DFT results

clean diamond(001)-2×1, neutral N atom on C's site, 1.01 nm² cell by r2SCAN+rVV10 (remark: a carrier lies partly on the slab's underside; includes a rearrangement of the surface; its electronic state is in doubt; the reference's carrier lies at the surface, so it depends on that one's depth) -> Bader charge of the N atom (in the ninth atomic layer) -0.90 e
luzonite Ga3AlAs4 in P-43m, N on As's site, an ordered alloy by DFT-r2SCAN -> Bader charge of the N atom in charge state 0 -1.76 e
an adatom of N on free-standing monolayer 1T-SnSe2 by DFT-HSE06 (remark: the same atoms are lower as another defect; such sites, shapes and spins missed their lab check) -> QB(N) at q = +1 -1.19 e, net spin polarization N_↑ − N_↓ in the 0 charge state 1 Bohr magnetons, dNN(N–Se), q = 0 1.74 Å, h_N above the outer atomic plane (q = 0) 0.36 Å, QB(N) at q = 0 -0.99 e, net spin polarization N_↑ − N_↓ in the -1 charge state 0.0 Bohr magnetons
ordered AlSb0.75As0.25 in P-43m, No. 215, N interstitial defect, an ordered alloy by r2SCAN+rVV10 -> Bader charge of the N atom in charge state +1 -2.03 e, Bader charge of the N atom in charge state 0 -2.06 e, Bader charge of the N atom in charge state -1 -2.09 e, Bader charge of the N atom in charge state -3 -2.50 e